We ran r²SCAN+rVV10 on P4_12_12 TeO2(101) on an Im-3m Nb(100) substrate (remark: this method missed its lab check) and found that its out-of-plane optical permittivity ε_∞,⊥ of the film is 5.26. When Fm-3m HfO2(110), distorted by relaxation, on P4/mmm TiAl(101), which rearranged is calculated with r²SCAN+rVV10 (remark: this method missed its lab check), the out-of-plane optical permittivity ε_∞,⊥ of the film is 4.94. When Fd-3m La2Zr2O7(110) on a Fm-3m NiSi2(110) substrate is calculated with r²SCAN+rVV10 (remark: this method missed its lab check), the out-of-plane optical permittivity ε_∞,⊥ of the film is 4.49. When Fm-3m ZrO2(111) (distorted by relaxation) on an I4_1/amd Mo2N(001) substrate is calculated with r²SCAN+rVV10 (remark: this method missed its lab check), the out-of-plane optical permittivity ε_∞,⊥ of the film is 5.25. When C2/m Al2O3(100) on a P4_2/mnm IrO2(101) substrate is calculated with r²SCAN+rVV10 (remark: this method missed its lab check), the out-of-plane optical permittivity ε_∞,⊥ of the film is 3.02. When Cmc2_1 Si2N2O(110) on a Pnma NiSi(001) substrate is calculated with r²SCAN+rVV10 (remark: this method missed its lab check), the out-of-plane optical permittivity ε_∞,⊥ of the film is 3.20. When Pnma LaLuO3(100) on a Fm-3m Ag(110) substrate is calculated with r²SCAN+rVV10 (remark: this method missed its lab check), the out-of-plane optical permittivity ε_∞,⊥ of the film is 4.44. We ran r²SCAN+rVV10 on Fd-3m MgAl2O4(100) on a P-6m2 WC(10-10) substrate (remark: this method missed its lab check) and found that its out-of-plane optical permittivity ε_∞,⊥ of the film is 2.94. We ran r²SCAN+rVV10 on C2/m Al2O3(100) on a Fm-3m Al(100) substrate (remark: this method missed its lab check) and found that its out-of-plane optical permittivity ε_∞,⊥ of the film is 3.02. We ran r²SCAN+rVV10 on P4_2/nmc ZrO2(101) on a Fm-3m Ir(111) substrate (remark: this method missed its lab check) and found that its out-of-plane optical permittivity ε_∞,⊥ of the film is 5.12. We ran r²SCAN+rVV10 on Fm-3m BaF2(111) on monolayer GaSe (remark: this method missed its lab check) and found that its out-of-plane optical permittivity ε_∞,⊥ of the film is 2.30. We ran r²SCAN+rVV10 on P4_2/nmc ZrO2(001) (distorted by relaxation) on a Fm-3m TaN(100) substrate (remark: this method missed its lab check) and found that its out-of-plane optical permittivity ε_∞,⊥ of the film is 4.87. We ran r²SCAN+rVV10 on P6_3mc BeO(10-10) on a Fm-3m Pd(100) substrate (remark: this method missed its lab check) and found that its out-of-plane optical permittivity ε_∞,⊥ of the film is 2.95. When Fm-3m BaF2(110) on an Im-3m Fe(110) substrate is calculated with r²SCAN+rVV10 (remark: this method missed its lab check), the out-of-plane optical permittivity ε_∞,⊥ of the film is 2.30. We ran r²SCAN+rVV10 on epitaxial BaxSr1−xO (x = 0.75) on a Si(001) substrate, with 6 added O atoms (remark: not checked against measurements) and found that its out-of-plane optical permittivity ε_∞,⊥ of the film is 3.87. We ran r²SCAN+rVV10 on R-3c LaAlO3(01-12) on a Fm-3m Pt(100) substrate (remark: this method missed its lab check) and found that its out-of-plane optical permittivity ε_∞,⊥ of the film is 4.44. When I-42d SiO2(100) on a ML WSe2 substrate is calculated with r²SCAN+rVV10 (remark: this method missed its lab check), the out-of-plane optical permittivity ε_∞,⊥ of the film is 2.19. We ran r²SCAN+rVV10 on P-3m1 Mg(OH)2(0001) on a Fm-3m Ir(111) substrate (remark: carriers leaked into the film; this method missed its lab check) and found that its out-of-plane optical permittivity ε_∞,⊥ of the film is 2.58. We ran r²SCAN+rVV10 on P63mc AlN(10-10) on Pm-3m RuAl(100) (remark: this method missed its lab check) and found that its out-of-plane optical permittivity ε_∞,⊥ of the film is 4.20. We ran r²SCAN+rVV10 on Aea2 Si2CN4(100) on a Pm-3m FeCo(110) substrate (remark: this method missed its lab check) and found that its out-of-plane optical permittivity ε_∞,⊥ of the film is 2.88. We ran r²SCAN+rVV10 on P42/mnm TiO2(100) on P42/mnm RuO2(100) (remark: this method missed its lab check) and found that its out-of-plane optical permittivity ε_∞,⊥ of the film is 6.59. When P42/nmc HfO2(001), distorted by relaxation, on P63/mmc Ti(0001) is calculated with r²SCAN+rVV10 (remark: carriers leaked into the film; this method missed its lab check), the out-of-plane optical permittivity ε_∞,⊥ of the film is 4.48. We ran r²SCAN+rVV10 on Fm-3m SrF2(110) on a Fm-3m Au(110) substrate (remark: this method missed its lab check) and found that its out-of-plane optical permittivity ε_∞,⊥ of the film is 2.18. When Pnma LaScO3(100) on a Fm-3m Pd(110) substrate is calculated with r²SCAN+rVV10 (remark: this method missed its lab check), the out-of-plane optical permittivity ε_∞,⊥ of the film is 4.65.